{"compound": "triclinic F5 Pu1 Rb1", "space_group": "P-1, no. 2", "method": "r2SCAN+U", "avg. Bader charge (Rb) [e]": 0.92, "avg. Bader charge (Pu) [e]": 2.80, "avg. Bader charge (F) [e]": -0.74}
{"compound": "orthorhombic B7 Co1 Sc3", "space_group": "Cmcm, no. 63", "method": "r2SCAN", "avg. Bader charge (Sc) [e]": 1.57, "avg. Bader charge (Co) [e]": 0.21, "avg. Bader charge (B) [e]": -0.70}
{"compound": "tetragonal Ga5 V2", "space_group": "P4/mbm, no. 127", "method": "r2SCAN", "density of states at the Fermi level [per eV per atom]": 0.19}
{"compound": "β-gallium oxide hydroxide", "method": "r2SCAN", "E above hull [meV atom⁻¹]": 14, "cohesive energy E_c [eV/atom]": 4.42, "crystallographic density D_x [g/cm^3]": 5.41, "experiment": "GaO(OH) (phase not stated): density 5.23 g/cm³ (orthorhombic)"}
{"compound": "tetragonal Ca1 Ir1 Si2 Zn1", "space_group": "I-4m2, no. 119", "method": "r2SCAN", "hyperbolic spectral bandwidth Δ(ħω) [eV]": 0.00, "average interband contribution to Im(ε) in the 800–2500 nm range": 32}
{"compound": "Rb3Sc3TiS8", "space_group": "R-3m", "method": "HSE06", "calculated electronic band gap [eV]": 1.96}
{"compound": "orthorhombic Al4 La1 Zn2", "space_group": "Cmmm, no. 65", "method": "r2SCAN", "avg. Bader charge (La) [e]": 1.41, "avg. Bader charge (Zn) [e]": -1.23, "avg. Bader charge (Al) [e]": 0.26}
{"compound": "MnPt9Zn2", "space_group": "P4/mmm", "method": "r2SCAN", "magnetic polarization J [T]": 0.27, "spin polarization P at the Fermi energy [%]": 6}